Calculated properties

At the r2SCAN meta-GGA level, vacancy-mediated migration of Sb in cubic gold (Au) [Fm-3m] (on Au's site, paired with a vacancy of Au) shows a Bader charge on Sb at the saddle point of 0.69 e, a m_Sb at the TS of 0 μB, a saddle-point relaxation volume of 3.0 Å3 and a shortest Sb-Au interatomic distance at the saddle point of 2.66 Å.
According to r2SCAN meta-GGA, an additional atom of antimony in cubic titanium(IV) carbide (TiC) [Fm-3m] (having taken the site of one C, which it pushed off) has a Bader charge on Sb of -0.20 e, a Sb magnetic moment of 0 μB, a trace of the relaxation volume tensor of 27.5 Å3, a shortest antimony-carbon distance of 2.14 Å and a shortest antimony-titanium distance of 2.42 Å.
According to r2SCAN on r2SCAN+rVV10 geometries, a Sb atom (in Br2Sb; bonded to 2 Br, and to O of the surface) of the adsorbed product of the step O-H* + SbBr3 → O-SbBr2* + HBr on (101)-oriented α-cristobalite SiO2 with a single-silanol surface concentration of 4.9 × 10¹⁴ cm⁻² (coverage 0.61 per nm²) (remark: the product may have lower forms; less sure, as electrons probably drifted into a level that the hole pulls down) has a Bader charge of Sb with the core hole (hole charge included) of 1.87 e and a Bader electrons gained by the adsorbate upon core-hole creation (overestimates the charge transfer) of 0.25.